At the transition-state theory on r2SCAN+rVV10 level, the reaction Ru(EtCp)2 → C14H17Ru* + H* (by C-H scission; Ru(EtCp)2 = bis(ethylcyclopentadienyl)ruthenium) at a full inhibitor layer of (diethylamino)trimethylsilane (bound by SiMe3(NEt2) → SiC7H18N* + ½ H2; 1.9 per nm²) on clean Ru(0001) (1.57 nm² cell, gas at 10 Pa) (remark: not checked against measurements; assumes that the H is carried off; the inhibitors move aside, over an unknown barrier; with estimated vibrations) shows a log10 of the net turnover frequency in s⁻¹ at 150 °C, neglecting competing reactions of -3.5, a log10 of the net turnover frequency in s⁻¹ at 250 °C, neglecting competing reactions of -3.1 and a log10 of the net turnover frequency in s⁻¹ at 350 °C, neglecting competing reactions of -2.8.
At the transition-state theory on r2SCAN+rVV10 level, (cyclopentadienyl)tris(dimethylamido)hafnium adsorbed on a full inhibitor layer of octylphosphonic acid (bound by OctPO3H2 + OH* → PC8H17O3* + H* + H2O; 5.0 per nm²) on amorphous HfO2 with 6.7 OH per nm² (1.19 nm² cell, gas at 10 Pa) (remark: not checked against measurements; one patch of a glass that a learned potential made; the reference layer relaxed to a lower form; with estimated vibrations) shows a log10 θeq of the intact molecule at 250 °C, neglecting reactions of -10.0.
According to transition-state theory on optB88-vdW//r2SCAN+rVV10, the reaction Mo(MeCp)(CO)2(NO) → Mo(MeCp)(CO)(NO)* + CO (Mo(MeCp)(CO)2(NO) = dicarbonyl(methylcyclopentadienyl)(nitrosyl)molybdenum) at a full inhibitor layer of bis(dimethylamino)dimethylsilane (bound by SiMe2(NMe2)2 + H* → SiC4H12N* + C2H7N; 2.1 per nm²) on amorphous SiO2 surface bearing 4.1 OH groups per nm² (1.45 nm² cell, gas at 10 Pa) (remark: not checked against measurements; an unconfirmed saddle; one patch of a glass that a learned potential made; the separated products may be too high; the slab has a lower form; with estimated vibrations) has a log10 of the net turnover frequency in s⁻¹ at 150 °C, neglecting competing reactions of -17.3, a log10 of the net turnover frequency in s⁻¹ at 250 °C, neglecting competing reactions of -14.4 and a log10 of the net turnover frequency in s⁻¹ at 350 °C, neglecting competing reactions of -12.4.
At the transition-state theory on rev-vdW-DF2//r2SCAN+rVV10 level, tricarbonyl(trimethylenemethane)ruthenium adsorbed on a full inhibitor layer of acetone (bound by acetone → C3H5O* + ½ H2; 3.4 per nm²), less one molecule per cell, on clean (100) surface of TiN (1.78 nm² cell, gas at 10 Pa) (remark: not checked against measurements; with estimated vibrations) shows a log10 θeq of the intact molecule at 250 °C, neglecting reactions of -9.0.